Simulation summary

A hydrogen interstitial next to a hafnium-on-lanthanum substitution in hexagonal lanthanum sesquioxide (charge -1, spin 1/2, about Cs symmetry, nucleus: La with 7 O at 2.36 to 2.84 Å, 3.86 Å from the atom with the most spin) was studied in PBEsol on HSE06 geometries (remark: hardly checked against measurements for such a metal; a lower, rearranged state exists; the cell is far too small for this state; the orbital term is left out, and may be large; the isotropic part lacks core polarization), where its ¹³⁹La Fermi contact hyperfine coupling equals -1.82 MHz and its ¹³⁹La dipolar hyperfine term A_dip (A∥ = A_iso + 2A_dip) equals 5.07 MHz.